DFT results

Formula, System, Method, Remark, ν̃_harm [cm⁻¹], Harmonic band position after H → D exchange [cm⁻¹]
OH-terminated amorphous SiO₂ (4.1 OH nm⁻²), "band of the O-H stretch of hydrogen-bonded OH bonded to Si (the higher in wavenumber of 2 such; one mode per cell) at the reacting site before the step O-H* + O-Hf(OH)3* → (O)2Hf(OH)2* + H2O (earlier: HfCl4 binds at O-H and loses Cl as HCl, then H2O replaces the grafted group's Cl with OH, releasing HCl (three times)), 1.5 nm² surface cell", r²SCAN+rVV10, "such values missed their lab check in r2SCAN+rVV10; one small patch, and a learned potential made the glass", 3551, 2590